When YNiCu₂ (space group No. 63) is calculated with DFT (r2SCAN), the C11 is 168 GPa, the C12 is 78.6 GPa, the C13 is 112 GPa, the C22 is 171 GPa, the C23 is 64.8 GPa and the C33 is 140 GPa.
We ran hybrid DFT (HSE06) on Fr3TeF8 (space group I-42m) and found that its computed Eg^dir is 1.50 eV.
We ran DFT (r2SCAN) on LaZr₂Ga₂ (space group No. 139) and found that its enthalpy of formation is -0.49 eV/atom.
We ran DFT (r2SCAN) on Li₈YO₆ (space group No. 148) and found that its total magnetic moment per atom is 0.07 Bohr magnetons per atom.
When Rb₅Zr₂F₁₃ (space group No. 12) is calculated with DFT (r2SCAN), the hull distance is 0.0 meV atom⁻¹, the crystal binding energy relative to isolated atoms is 4.93 eV/atom and the volumetric mass density is 3.75 g cm⁻³.
When BaSrInSn (space group No. 38) is calculated with DFT (r2SCAN), the volume per atom is 38.4 Å³ per atom.
We ran DFT (r2SCAN) on Hf3ZnN (space group C2/m) and found that its N(EF) is 0.30 per eV per atom.
We ran DFT (r2SCAN) on Ba₂Sr₃GaAl₅ (space group No. 187) and found that its volume per atom is 29.9 Å³ per atom.